DFT results

Si–C scission (cluster: Si(OH)₃-CH₃, model for: low-k OSG, etchant: aq. OH⁻), 2 further explicit waters, etchant at 1 mol/L, associative path by ωB97M-V/SMD//B3LYP-D4 (remark: this method missed its lab check; the change with temperature is unreliable; B3LYP-D4 and ωB97M-V disagree, so the saddle may be misplaced) => Gibbs energy barrier at 80 °C (largest rise from the reactants or any minimum reached first) 123.1 kJ/mol, log10 of the Eyring rate per bond in s⁻¹ (80 °C, 1 mol/L of etchant) -5.3